Simulation summary

Q: What does r2SCAN give for 1/3[11-20](0001) slip in VSi2 in P6222, no. 180 (cut between adjacent atomic planes with a spacing of 2.11 Å) (remark: not checked against measurements; this method probably overstates the magnetism)?
A: The ideal shear strength (atoms relaxed only normal to the slip plane) is 29.28 GPa.

Task: estimate the r2SCAN result for 1/2[11-1](112) slip in IrAl in Pm-3m, no. 221 (remark: not checked against measurements).
Answer: ideal shear strength (atoms relaxed only normal to the slip plane) 14.88 GPa and γ-surface energy at the full slip vector, atoms relaxed only perpendicular to the slip plane 1685 mJ/m²